First-principles data

Si(100)-(2×1), with one OH and one H on each dimer, and every OH on the same side of the row, then modified (OH replaced by F: 0.8 per nm²), recoil ejection of SiF from the surface, kick along the outward normal to the group SiF as a whole, which has 3 Si-Si bonds to the surface and whose Si lies 2.11 Å below the highest atom, 1.18 nm² cell at 0 K
functional: r²SCAN molecular dynamics
remark: this method missed its lab check on differences between elements' cohesive energies; a weaker kick sends it skimming sideways, and might free it in the end; the threshold for a recoil of one of its atoms alone could be quite different
minimum recoil kinetic energy needed to escape the surface: 8.47 eV
ratio of threshold recoil energy to frozen-atom removal energy: 1.33

Si₀.₅Ge₀.₅(100) surface whose Si–Ge dimers bear OH at Si and H at Ge, zigzagging across the row, recoil ejection of GeH from the surface, kick along the outward normal to the group GeH as a whole, which has 3 Ge-Si bonds to the surface and whose Ge lies 2.14 Å below the highest atom, 1.22 nm² cell at 0 K
functional: r²SCAN molecular dynamics
remark: not checked against measurements
threshold recoil energy (at which the Ge leaves as Ge): 8.37 eV

surface obtained by adding 10.9 Cl atoms per nm² to bare Al(111), recoil ejection of AlCl2 from the surface, kick along the outward normal to the group AlCl2 as a whole, which has 2 Al-Cl bonds to the surface and whose Al lies 1.96 Å below the highest atom, 0.83 nm² cell at 0 K
functional: r²SCAN molecular dynamics
remark: this method missed its lab check on differences between elements' cohesive energies; the threshold for a recoil of one of its atoms alone could be quite different
E_th (Al ejected as AlCl₃): 3.09 eV

initially bare Cu(111), then modified (added S: 13.7 per nm²), recoil ejection of S from the surface, kick along the outward normal to the S atom, which has 4 S-Cu bonds to the surface and is outermost, 0.66 nm² cell at 0 K
functional: r²SCAN molecular dynamics
remark: this method missed its lab check on differences between elements' cohesive energies
minimum recoil kinetic energy needed to escape the surface: 7.30 eV
ratio of threshold recoil energy to frozen-atom removal energy: 1.09